Calculated properties

Task: estimate the r2SCAN+rVV10 with HSE06 band edges result for BiITe on InSe (remark: this method failed a lab check: barrier for holes).
Answer: valence-band offset (InSe minus BiITe) -0.656 eV

Task: estimate the r2SCAN+rVV10 with HSE06 band edges result for the InOBr/arsenene vdW heterojunction (remark: this method failed a lab check: barrier for holes).
Answer: valence-band offset (arsenene minus InOBr) 2.24 eV

Task: estimate the r2SCAN+rVV10 with HSE06 band edges result for the InOBr/ZrSSe vdW heterojunction (remark: this method failed a lab check: barrier for holes).
Answer: valence-band offset (ZrSSe minus InOBr) 1.61 eV

Task: estimate the r2SCAN+rVV10 with HSE06 band edges result for the GaGeTe/MgAl2Se4 vdW heterojunction (remark: this method failed a lab check: barrier for holes).
Answer: valence-band offset (MgAl2Se4 minus GaGeTe) -0.0477 eV

Task: estimate the r2SCAN+rVV10 with HSE06 band edges result for the MoTeS/PdS2 vdW heterojunction (remark: this method failed a lab check: barrier for holes).
Answer: valence-band offset (PdS2 minus MoTeS) -0.0334 eV

Task: estimate the r2SCAN+rVV10 with HSE06 band edges result for the HfNCl/WSi2N4 vdW heterojunction (remark: this method failed a lab check: barrier for holes).
Answer: valence-band offset (WSi2N4 minus HfNCl) 1.83 eV

Task: estimate the r2SCAN+rVV10 with HSE06 band edges result for the CdCl2/In2Se3-oct vdW heterojunction (remark: this method failed a lab check: barrier for holes).
Answer: valence-band offset (In2Se3-oct minus CdCl2) 2.04 eV

Task: estimate the r2SCAN+rVV10 with HSE06 band edges result for the Mg(OH)2/BiITe vdW heterojunction (remark: this method failed a lab check: barrier for holes).
Answer: valence-band offset (BiITe minus Mg(OH)2) -0.0827 eV